Computed values

## reaction Ru(cymene)(tmm)* → Ru(CH2C(CH)CH2)(cymene)* + H* on Ru(0001) precovered with 3.8 NH per nm², 1.59 nm² cell, cymene: p-cymene, tmm: trimethylenemethane
harmonic transition-state theory on rev-vdW-DF2 results
remark: this method missed its lab check on clean surfaces' barriers; any barrier to entering the layer is left out; may be too fast, as any rise to the separated fragments isn't counted
log10 of the reactive uptake coefficient at 300 °C, excluding site blocking by the layer: -0.3

## the reaction CH3CH(CH3)OH* → CH3C(CH3)OH* + H* on Rh(111) precovered with 1.9 acac per nm², 1.57 nm² cell, acac: acetylacetonate
harmonic transition-state theory on optB88-vdW//rev-vdW-DF2 results
remark: the same calculation in rev-vdW-DF2 missed its lab check on clean surfaces' barriers; the barrier may be too high, as the path starts above the reactants' lowest state; any barrier to entering the layer is left out; may be too fast, as any rise to the separated fragments isn't counted
log10 of the reactive uptake coefficient at 300 °C, excluding site blocking by the layer: -4.3

## H2O2(ads) → 2 OH(ads) on Mo(110) with 10.7 preadsorbed O atoms per nm², lateral cell area: 1.12 nm²
harmonic transition-state theory on optB88-vdW//rev-vdW-DF2 results
remark: the same calculation in rev-vdW-DF2 missed its lab check on clean surfaces' barriers; the layer has a lower arrangement that the search missed; any barrier to entering the layer is left out; no saddle, as the path falls straight to the products
log10 of the reactive uptake coefficient at 300 °C, excluding site blocking by the layer: 0.0

## IrH(CO)4* → IrH(CO)3* + CO* on NH-precovered Ir(111) (5.8 NH/nm²), lateral cell area: 1.03 nm²
harmonic transition-state theory on RPBE//rev-vdW-DF2 results
remark: the layer rearranges into a higher form than its reference, and a lower one may exist; an earlier saddle may be higher; may be too fast, as any rise to the separated fragments isn't counted
log10 of the reactive uptake coefficient at 300 °C, excluding site blocking by the layer: -0.4